Simulation summary

## Ir(111), with a quarter layer of O in fcc hollows (2×2), band of the bend of OH bonded to two Ir (mixed with the skeletal bend at CH bonded to two C and Ru; the lower in wavenumber of 2 such; one mode per cell) at the reacting site after the step Ru(EtCp)2 → C14H17Ru* + H* (Ru(EtCp)2 dissociates at a C-H bond of an ethyl's CH3), cell area 1.0 nm²
r2SCAN+rVV10 results
remark: the product may have lower forms
weight of the assigned motion in the band: 66 %

## IrO2 (No. 136), Ta-on-Ir substitution (Ta_Ir), chemical-potential range limited by precipitation of the pure elements or by vacancies forming spontaneously, without other compounds as competing phases
optB86b-vdW on r2SCAN geometries results
remark: not checked against measurements
solution energy of Ta under Ir-rich conditions, relative to bulk Ta: -5.91 eV
solution energy of Ta under O-rich conditions, relative to bulk Ta: -8.75 eV

## gas-phase NiCl2···Zn(C2H5)2 adduct formed prior to ligand exchange to Ni(C2H5)Cl and Zn(C2H5)Cl, triplet multiplicity
ωB97X-D3(BJ) results
Ni-Cl bond length (bond that breaks during the reaction): 2.19 Å
Mayer bond order of the Ni–Cl bond broken in the reaction: 0.62
Zn-C bond length (bond that breaks during the reaction): 2.38 Å
Mayer bond order of the Zn–C bond broken in the reaction: 0.33
Ni-C internuclear distance for the bond formed in going from reactants to products: 3.95 Å
Mayer bond order (MBO) of the Ni–C bond created during the reaction: 0.00

## Al(CH3)I2 on Al-terminated D0₂₃-ZrAl3(110)
detailed balance with unit sticking on RPBE//rev-vdW-DF2 results
remark: the same calculation in rev-vdW-DF2 missed its lab check on binding energies; some starts fell apart, so it may be short-lived
log10 of the rate constant for desorption in s⁻¹ at 200 °C: 7.8
log10 of the rate constant for desorption in s⁻¹ at 300 °C: 9.5
log10 of the rate constant for desorption in s⁻¹ at 400 °C: 10.7

## Ga substituting for Al near the a-Al2O3/a-In3GaZn2O8 interface, 1.7 Å into the amorphous Al2O3 from interface 1, at a site bonded to 4 O, Fermi level at the VBM of amorphous In3GaZn2O8, against α-Ga and fcc Al
r2SCAN results
remark: one site in one model; not checked against measurements
formation energy for a defect charge of 0: 2.99 eV

## bare rutile GeO2(110), ordered monolayer of the alcohol C4H10O (R-OH → RO* + H*, R = butyl, H* on a surface anion)
rev-vdW-DF2 results
remark: not checked against measurements; sensitive to the slab's thickness; a small difference, which magnifies errors; at one density or more, protons moved, so the layer isn't quite the equation's product
differential reaction energy per molecule from 2.80 to 3.74 molecules/nm² (negative = favorable): -1.5 eV
differential reaction energy per molecule from 3.74 to 4.20 molecules/nm² (negative = favorable): -0.6 eV

## NH2/NH-terminated β-Si3N4(0001) (6.0 NH2 nm⁻², 6.0 NH nm⁻²), band of the Si-N stretch of NH2 bonded to Si (3 modes per cell) at the reacting site before the step N-H* + Mo(NtBu)2(NMe2)2 → N-Mo(NtBu)2(NMe2)* + HNMe2, cell area 1.5 nm²
r2SCAN+rVV10 results
remark: such values missed their lab check in r2SCAN+rVV10
lowest harmonic frequency in the band: 833 cm-1
ω_harm (highest mode of the band): 846 cm-1
harmonic wavenumber for polarization perpendicular to the surface: 846 cm-1
harmonic wavenumber for an electric field parallel to the surface: 833 cm-1

## amorphous Ga-Zn oxide (Ga:Zn = 1:2), O atom (bonded to 1 Ga and 3 Zn; 3.34 Å from the defect) at an O vacancy holding two H (charge 0; as two H on metals; the missing O was bonded to 4 Zn; nearest metals Zn at 1.6 Å, Zn at 1.8 Å, Zn at 2.3 Å, Zn at 2.6 Å and Zn at 3.4 Å)
LAK on r2SCAN geometries results
remark: such values missed their lab check; a learned potential made the glass
C_Q (e²qQ/h) of ¹⁷O: -2.75 MHz

## MoI4* + Si* → MoI3* + SiI* at the Si-terminated (112) facet of tetragonal MoSi2 with 16.9 Si per nm² already preadsorbed, surface cell area 1.24 nm²
harmonic transition-state theory on rev-vdW-DF2 results
remark: this method missed its lab check on clean surfaces' barriers; the surface itself rearranges; the layer rearranges into a lower form than its reference; the layer has a lower arrangement that the search missed; the barrier may be too high, as the path starts above the reactants' lowest state; may be too fast, as any rise to the separated fragments isn't counted
log10 of the forward rate constant in s⁻¹ at 200 °C, per site at unit coverages: 0.2
log10 of the forward rate constant in s⁻¹ at 300 °C, per site at unit coverages: 2.4
log10 of the forward rate constant in s⁻¹ at 400 °C, per site at unit coverages: 3.9

## diffusion of the pair of substitutional Al and a vacancy on Si sites along the Σ3 (111)[1-10] symmetric tilt grain boundary in fluorite NiSi2
RPBE results
remark: not checked against measurements
activation energy for migration along [1-10]: 1.35 eV
activation energy for migration along [11-2]: 1.35 eV
lowest activation energy for migration along the boundary minus that in the bulk: 0.09 eV
migration barrier in the easiest direction minus the bulk's, plus the segregation energy: 0.97 eV

## polar orthorhombic (Pca21) Hf0.5Zr0.5O2 with Y on 3.12% of the cation sites and P on 3.12% of the cation sites, stress-free, one quasi-random Hf15Zr15YPO64 cell
r2SCAN+rVV10 results
average clamped static dielectric constant: 23.1
static dielectric constant along the long a axis at fixed strain: 20.0
static relative permittivity εr along the b axis at constant strain: 24.3
ε33^S (static, polar axis c): 25.1

## [VO(H2PO4)(H2O)4]⁺ in aqueous solution, octahedral, doublet, ligand bound by 1 phosphoryl O, protonated at phosphoryl O ×2; ligand, in any protonation state: phosphate
ωB97M-V/SMD//B3LYP-D4 with 12 explicit outer waters results
net IAO charge on the outer-sphere waters: 0.59 e

## InGaZnO4 in the amorphous phase, Zn atom (bonded to 4 O; 3.67 Å from the defect) at an O vacancy holding one H (charge -1; as H on metal; the missing O was bonded to 2 Ga and 1 Zn; nearest metals Ga at 1.5 Å, Ga at 1.5 Å, Zn at 2.0 Å, Zn at 3.8 Å and In at 3.8 Å)
LAK on r2SCAN geometries results
remark: such values missed their lab check; a learned potential made the glass; metals trap two of the electrons, and in HSE06 such forms are almost never as stable as charge +1
electric quadrupole interaction constant C_Q(⁶⁷Zn): 30.7 MHz

## Nb2N (No. 162), Pt-on-Nb substitution (Pt_Nb), chemical-potential range limited by precipitation of the pure elements or by vacancies forming spontaneously, without other compounds as competing phases
RPBE on r2SCAN geometries results
remark: not checked against measurements
solution energy of Pt under Nb-rich conditions, relative to bulk Pt: 2.26 eV
solution energy of Pt under N-rich conditions, relative to bulk Pt: 1.04 eV

## zinc-blende GaAs (F-43m), Mg on Ga's site next to a vacancy of As, charge 0, atom: As with 3 Ga at 2.42 to 2.44 Å and 1 Mg at 2.60 Å, 2.6 Å from the defect
r2SCAN ΔSCF results
remark: such values missed their lab check; one k-point can split like atoms by about 0.3 eV
ΔBE(As 3d) vs. defect-free bulk: -0.45 eV
initial-state As 3d binding-energy shift with respect to the pristine crystal: -0.48 eV
final-state relaxation contribution to the As 3d BE shift from the perfect-lattice value: 0.03 eV

## WS2, primary W recoil, 2H, struck atom bonded to 6 S, 150-atom supercell, T = 0 K, r2SCAN+rVV10 lattice, kick direction near 3° off [10-10], 65° from pointing at a bonded neighbour, straight-line path 1.4 Å from the W atom 2.8 Å in front, one run after a 35.7 eV kick
RPBE on r2SCAN geometries results
remark: not checked against measurements
trajectory's peak potential energy above that of the defect-free crystal: 27.23 eV

## H_i in a-In-Sn-O (In:Sn = 5:1), site-averaged value
HISS + transition-state theory with r2SCAN prefactors results
remark: a learned potential made the glass; not checked against measurements; in r2SCAN it would probably ionise first at most sites; a larger cell would probably lower r2SCAN's barrier at some sites
log10 rate constant (s⁻¹) at 100 °C for M–H → M′–H transfer over the lowest barrier, q = -1: 0.9
log10 rate constant (s⁻¹) at 250 °C for M–H → M′–H transfer over the lowest barrier, q = -1: 4.5
log10 rate constant (s⁻¹) at 400 °C for M–H → M′–H transfer over the lowest barrier, q = -1: 6.6

## BSG dielectric containing four boron atoms per 15 silicon atoms (represented by Si30B8O72), reaction B-O + H2 → B-H + H-O of one molecule with one B-O bond, one 1.37 Å B–O bond chosen for a low transition state, attacked B bonded to 3 O, leaving O bonded to 1 B and 1 Si at 125° to the bond, in the product
r2SCAN+rVV10 results
remark: the glass is a bond-switching model; the attacked bond doesn't fully break
r(B_attacked–O_leaving): 1.74 Å
separation between the B under attack and the incoming molecule's attacking H: 1.20 Å
r(attacking H···transferred H): 2.21 Å
O(leaving)–H(transferred) distance: 0.97 Å

## amorphous HfO2 on monolayer WS2, S atom (bonded to 3 W at 2.38 to 2.39 Å; 3.0 Å from the defect's centre; 1.6 Å into the monolayer WS2 from the interface) at an O dangling bond (backed by two Hf) with Cl in place of the O (charge 0; 1.0 Å into the amorphous HfO2 from the interface) in a stack
HSE06 ΔSCF on HSE06+D3(BJ) geometries results
remark: atoms' shifts narrowly missed their lab check; one small model of the interface
S 2p core-level binding-energy shift relative to the mean line inside the defect-free monolayer WS2: -0.10 eV

## amorphous phase of In-Ga-Zn-O with 1:3:6 cation stoichiometry, O atom (bonded to 4 Zn; to 3 Zn without the defect; 2.78 Å from the defect) at an O vacancy holding one H (charge -1; as H on metal; the missing O was bonded to 1 Ga and 3 Zn; nearest metals Zn at 1.7 Å, Ga at 1.8 Å, Zn at 2.1 Å, Zn at 2.1 Å and Ga at 3.4 Å)
LAK on r2SCAN geometries results
remark: such values missed their lab check; a learned potential made the glass; it may ionize in a larger cell; metals trap two of the electrons, and in HSE06 such forms are almost never as stable as charge +1
C_Q (e²qQ/h) of ¹⁷O: 1.81 MHz

## non-crystalline Ga-Zn oxide of metal composition Ga:Zn = 2:1, Ga atom (bonded to 4 O; 3.94 Å from the defect) at interstitial H (charge -1; as a hydroxyl; nearest metals Ga at 2.5 Å, Zn at 2.5 Å, Zn at 2.5 Å, Zn at 2.6 Å and Ga at 2.7 Å)
r2SCAN results
remark: not checked against measurements; a learned potential made the glass; metals trap two of the electrons; includes a lasting rearrangement of the glass; without the cell's charged background, about 0.2 eV higher per unit of positive charge; with the core hole its sign may differ
initial-state chemical shift of the Ga 1s binding energy from its mean in the defect-free film: -0.18 eV
initial-state Ga 1s core-level binding energy shift relative to the same atom in the defect-free structure: -0.08 eV

## HfC (Fm-3m), Ag on C's site
RPBE on r2SCAN geometries results
remark: not checked against measurements
Ag impurity formation energy, referenced to bulk Ag and diamond: 5.03 eV

## aqueous-phase ligand exchange [Au(CH3N5)(OH)(H2O)2]²⁺ + CH2N5⁻ → [Au(CH3N5)2(OH)2]⁺ + H2O, ligand, in any protonation state: 5-aminotetrazolate
r2SCAN-D4/SMD//B3LYP-D4 with 12 explicit outer waters results
remark: the same calculation in ωB97M-V/SMD missed its lab check; the method's mean absolute error on like measurements is 2.9 log units
log10 K_assoc at T = 25 °C: 11.3

## a regular Si-O bond near the interface of monoclinic HfO2(001) on amorphous SiO2, 0.6 Å into the amorphous SiO2 from interface 2, total charge 0, reaction: Si-O + H2 → Si-H + H-O
r2SCAN results
remark: one path at one site in one model; the bonds that change differ from those named; not checked against measurements
Ea (forward): 3.03 eV
barrier height for the reverse reaction: 0.88 eV
reaction energy (negative = exothermic): 2.15 eV

## structurally distorted (100)-oriented cubic TaN with a bare surface, surface Ta atom (bonded to 5 N, and to Cl of the adsorbate; 0.5 Å below the adsorbate-free surface's top heavy atom; one of 2 alike) beside reacted SOCl2 (split into OS (on Ta) and 2 × Cl (on Ta)), adsorption density 0.65 nm⁻²
r2SCAN ΔSCF on r2SCAN+rVV10 geometries results
remark: its lab check passed, but had no case like this; the thin slab distorts; the surface is metastable, as it has a lower form; the slab is probably too thin, so it may be 0.4 eV off; other products may be lower
ΔBE(Ta 4f7/2) vs. the substrate peak: 0.10 eV
initial-state Ta 4f7/2 chemical shift referenced to the substrate signal: 0.01 eV
relaxation contribution to the Ta 4f7/2 chemical shift with respect to the substrate peak: 0.09 eV

## reaction W(C6H6)2(g) + 12 N2O(g) → W(s) + C6H6(g) + 6 CO2(g) + 3 H2(g) + 12 N2(g)
ωB97M(2) with measured sublimation enthalpies results
remark: the same calculation in ωB97M-V missed its lab check
ΔH_rxn(298 K): -37.22 eV

## gaseous BCpMe2⁺, doublet, cation of: (cyclopentadienyl)dimethylborane
ωB97X-D3(BJ) results
Hirshfeld partial charge on boron: 0.24 e
sum of Hirshfeld atomic charges over the C5H5 ligand: 0.73 e
Hirshfeld charge on each CH3 ligand: 0.02 e
Hirshfeld Nα − Nβ for the B atom: 0.01
Hirshfeld spin density on the cyclopentadienyl ligand: 0.98
Hirshfeld spin population ρ_spin of each coordinated methyl group: 0

## cubic Y2O3, N-on-O substitution paired with a N-on-O substitution (N_O–N_O), charge +1, spin 1/2, about C2 symmetry, nucleus: O with 4 Y at 2.25 to 2.32 Å, 3.56 Å from the atom with the most spin, mean of 2 alike
r2SCAN on HSE06 geometries results
remark: in a test radical the isotropic part was over 25% off the all-electron value
¹⁷O Fermi contact term: -0.36 MHz
A_dip(¹⁷O) (A∥ = A_iso + 2A_dip): 0.42 MHz

## amorphous phase of In-Ga-Zn-O with 2:3:1 cation stoichiometry, Ga atom (with a share of the trapped electrons; neighbours O at 1.85, 1.85 and 1.94 Å; nearest metal In at 2.70 Å; 1.68 Å from the defect) at an O vacancy with one H 2.5 Å away (charge -1; as H on metal; the missing O was bonded to 2 In, 1 Ga and 1 Zn; the metals nearest to the vacant site are In at 1.6 Å, Ga at 1.7 Å, Zn at 2.3 Å, In at 2.6 Å and In at 3.5 Å)
HSE06 ΔSCF on r2SCAN geometries results
remark: not checked against measurements; a learned potential made the glass; metals trap two of the electrons, and in HSE06 such forms are almost never as stable as charge +1; without the cell's charged background, about 0.2 eV higher per unit of positive charge
Ga 2p core-level binding energy shift relative to the Ga average in the defect-free film: -0.87 eV

## gaseous Zr(OMe)4(NH3), name: amminetetramethoxozirconium
binary-encounter-Bethe (BEB) theory on G0W0 levels//ωB97X-D3(BJ) results
remark: not checked against measurements
electron-impact total ionization cross section (TICS) at 70 eV: 28.4 Å²
electron-impact total ionization cross section (TICS) at 100 eV: 28.2 Å²
electron-impact total ionization cross section (TICS) at 200 eV: 23.0 Å²
electron-impact total ionization cross section (TICS) at 500 eV: 13.8 Å²
electron-impact total ionization cross section (TICS) at 1000 eV: 8.43 Å²

## MoCl4* dissociation to MoCl3* + Cl* on NH/Mo(321) with 12.6 NH species/nm², surface cell area 1.11 nm²
RPBE//rev-vdW-DF2 results
remark: any barrier to entering the layer is left out
ETS − E(gas-phase reactant): -1.74 eV

## c-BAs, S-on-As substitution (S_As), charge-neutral paramagnetic centers with 1 unpaired electron, N_def = 1×10^20 cm^-3
r2SCAN + T-matrix and Boltzmann transport results
remark: this method missed its lab check; leaves out scattering by the defect's spin or reorientation
mean phonon-defect scattering rate at 1.5 THz (force-constant perturbation only): 0.31 ns⁻¹
mean phonon-defect scattering rate at 2 THz (force-constant perturbation only): 1.1 ns⁻¹
mean phonon-defect scattering rate at 3 THz (force-constant perturbation only): 8.7 ns⁻¹
mean phonon-defect scattering rate at 4 THz (force-constant perturbation only): 49 ns⁻¹
mean phonon-defect scattering rate at 6 THz (force-constant perturbation only): 35 ns⁻¹
mean phonon-defect scattering rate at 8 THz (force-constant perturbation only): 39 ns⁻¹